Calculated properties

| Compound | Symmetry | System | Method | Specific surface energy [J/m2] |
|---|---|---|---|---|
| Ni₄Si | No. 87 | (121)-oriented surface, spin polarization neglected | r²SCAN | 2.0 |
| CuAlSeS | No. 9 | (110)-oriented surface | r²SCAN | 0.5 |